DFT results

Crystal	Symmetry	System	Functional	Result	expt.
RbLiBa2Th4CO3F12	Cmme	-	HSE	calculated bandgap 4.07 eV	-
Ca15Mg6Sb4As2S12	C2/m	-	r²SCAN+rVV10	D_calc 3.10 g/cm^3; formation energy ΔE_cp relative to the most competing phases 76 meV atom⁻¹; energy of cohesion 4.35 eV/atom	-
monoclinic Lu₄Ga₁₂H	C2/m, no. 12	no spin	r²SCAN	heat of formation -0.41 eV/atom	-
monoclinic Al₂Te₃	Cc, no. 9	-	r²SCAN	D_calc 4.43 g/cm^3; formation energy ΔE_cp relative to the most competing phases 15 meV atom⁻¹; energy of cohesion 3.34 eV/atom	Al2Te3 (phase not stated): density 4.5 g/cm³ (300 K), cohesive energy 3.36 eV per atom (heats of formation)
monoclinic Lu₂Y₂C₃	C2, no. 5	-	r²SCAN+rVV10	heat of formation -0.47 eV/atom	-
OsSi22O44(PO4)	C2	-	HSE	calculated lowest direct bandgap 3.42 eV	-
KSc3Zr2S6	P-3m1	-	r²SCAN	total magnetic moment per atom 0.00 μB/atom	-
monoclinic SrMgTe₂	P2₁/c, no. 14	-	r²SCAN+rVV10	total magnetic moment per atom 0.00 μB/atom	-
orthorhombic La₃Co₄Si₂B₂Br	Amm2, no. 38	-	GGA-PBEsol	D_calc 6.54 g/cm^3; formation energy ΔE_cp relative to the most competing phases 39 meV atom⁻¹; density of states at the Fermi energy 0.57 per eV per atom	-
orthorhombic MnCo	Cmmm, no. 65	-	r²SCAN	incompressibility 137 GPa	-
tetragonal Ta₅Bi₂Te₂	P4/mmm, no. 123	-	r²SCAN+rVV10	volume 24.0 Å³ per atom	-
3C-SiC	-	-	HSE	calculated bandgap 2.22 eV	band gap 2.2 eV (3C, bulk)